First-principles data

1. monoclinic Y2SiO5(11-1) on a rhombohedral Al2O3(0001) substrate: r2SCAN+rVV10 interfacial work of separation 1.94 J m-2, minimum interfacial distance 1.72 angstrom, interface dipole -0.63 eV
2. cubic NdSe(100) on a cubic NiMnSb(100) substrate: r2SCAN+rVV10 interfacial work of separation 2.74 J m-2, minimum interfacial distance 2.29 angstrom, Φ(NdSe) − Φ(NiMnSb) -1.17 eV
3. α-Al(111) on a rhombohedral Sb(0001) substrate: r2SCAN+rVV10 interfacial work of separation 0.70 J m-2, minimum interfacial distance 2.78 angstrom, Φ(Al) − Φ(Sb) -0.10 eV
4. Hf(0001) on Hf-ended HfB2(0001) (aluminium diboride structure): r2SCAN+rVV10 interfacial work of separation 4.20 J m-2, work of adhesion (lesser of the work of separation and twice the metal surface energy) 4.20 J m-2, wetting angle θ 20 degrees, separation between the metal and substrate slabs 2.72 angstrom